Fr2Li2ZnHgSe4 (#21) by PET-MAD-S 1.6 (machine-learned potential) → shear modulus (Hill average) 17.83 GPa, Young's modulus (Hill average) 43.36 GPa, highest zone-centre vibration of the computed cell 330.0 cm⁻¹, energy of mixing from FrLiHgSe2 and FrLiZnSe2 in the I-4m2 structure -6.978 meV/atom, Poisson's ratio (Hill average) 0.216, longitudinal speed of sound in a polycrystal 2.863 km/s
Fe13CoIr2 (P4/mmm) by PBEsol → formation energy 0.00 eV/atom
AlNbC2 (#166), (11-20) slab, 7.8 Å thick by HSE06 (remark: doubtful) → density of states within about 0.2 eV of the Fermi level 0.193 states/eV per atom
Ca2YAl9 (#166), neutral Al vacancy defect (site 1 of 3), 48-atom cell, chemical potentials of the pure elements by r²SCAN → formation energy 1.47 eV